DFT results

[r²SCAN] F5InSr (C2/c): shortest In–F distance = 2.03 Å, shortest Sr–F distance = 2.37 Å
[r²SCAN] O5Se2Ti2Y2 (I4/mmm): shortest Ti–O distance = 1.80 Å, shortest Y–O distance = 2.42 Å, shortest Y–Se distance = 2.90 Å
[r²SCAN] beta-ZrSi (Cmcm): shortest Si–Si distance = 2.44 Å, shortest Zr–Si distance = 2.74 Å
[r²SCAN] B2K3O6Y (Pnnm): shortest B–O distance = 1.38 Å, shortest Y–O distance = 2.25 Å, shortest K–O distance = 2.73 Å
[r²SCAN] ThFeAsN (P4/nmm): shortest Th–N distance = 2.34 Å, shortest Fe–As distance = 2.45 Å
[r²SCAN] LiGaRh4O8 (F-43m): shortest Ga–O distance = 1.90 Å, shortest Li–O distance = 2.00 Å, shortest Rh–O distance = 2.01 Å
[r2SCAN+U] AgCrO4Pd (Imma): shortest Cr–O distance = 1.99 Å, shortest Pd–O distance = 2.04 Å, shortest Ag–O distance = 2.18 Å
[r2SCAN+U] TaVO4 (C2/m): shortest Ta–O distance = 1.82 Å, shortest V–O distance = 1.91 Å
[r²SCAN] O5RuSr2 (Pnma): shortest Ru–O distance = 1.84 Å, shortest Sr–O distance = 2.45 Å
[r²SCAN] B4Ta3 (Immm): shortest B–B distance = 1.79 Å, shortest Ta–B distance = 2.36 Å
[r2SCAN+U] CoO6Sr2Ta (Fm-3m): shortest Co–O distance = 1.92 Å, shortest Ta–O distance = 1.97 Å, shortest Sr–O distance = 2.75 Å
[r²SCAN] CuLiO4V (Imma): shortest V–O distance = 1.67 Å, shortest Cu–O distance = 1.96 Å, shortest Li–O distance = 2.08 Å
[r2SCAN+U] CaO5V3 (P2_1/m): shortest V–O distance = 1.95 Å, shortest Ca–O distance = 2.28 Å
[r2SCAN+rVV10] Br2Cu (C2/m): shortest Cu–Br distance = 2.42 Å
[r2SCAN+U] ErMoO6Sr2 (P2_1/c): shortest Mo–O distance = 1.93 Å, shortest Er–O distance = 2.19 Å, shortest Sr–O distance = 2.51 Å
[r2SCAN+U] La5Mo2O12 (P1): shortest Mo–O distance = 1.89 Å, shortest La–O distance = 2.42 Å